Calculated properties

Task: estimate the DFT (PBEsol) result for BaAg₂HfSe₄ in I222, no. 23.
Answer: bulk modulus B0 36 GPa

Q: What does TM give for MnFeS₂ in P4̄m2, no. 115 (remark: doubtful)?
A: The magnetic moment per atom is 0.2 μB per atom.

Q: What does r2SCAN meta-GGA give for Sr₂SnZr₃O₉ in P4/mmm, no. 123?
A: The formation enthalpy is -3.2 eV atom⁻¹.

Task: estimate the HISS+SOC result for AuCoO₂ in P6₃/mmc, no. 194 (-1.5% strain applied along the [0001] axis).
Answer: calculated bandgap energy 1.7 eV

Q: What does r2SCAN meta-GGA give for ZrNi₄Zn₂Ge in P4/mmm, no. 123?
A: The elastic stiffness coefficient c33 is 181.6 GPa, the elastic stiffness coefficient c44 is 72.62 GPa, the VRH Poisson's ratio is 0.365, the longitudinal sound velocity vl (polycrystalline) is 5.175 km s⁻¹, the transverse elastic wave velocity in the polycrystal is 2.388 km s⁻¹ and the elastic-constant Debye temperature TD is 341.3 K.

Task: estimate the HSE06 hybrid DFT result for Pb5S2SeTe2 in I4mm (at 6 GPa).
Answer: a-axis lattice constant 4.273 Å, cell parameter along the c axis 30.17 Å, mass per unit volume 8.649 g/cm³, ⟨dNN⟩ 2.936 Å, d_min(Pb–first shell) 2.866 Å and first-shell Pb bond distance (max.) 3.160 Å

Task: estimate the PET-MAD-S 1.6 (machine-learned potential) result for VB₃ in R3̄m, no. 166.
Answer: volume 8 Å^3/atom

Task: estimate the DFT-LDA result for Sr₄BaS₅ in I4/mmm, no. 139.
Answer: mh* (harmonic average over directions) 0.490 m_0